Computed values

CsTh2As2P (#164) by r²SCAN+rVV10 -> bulk modulus 53 GPa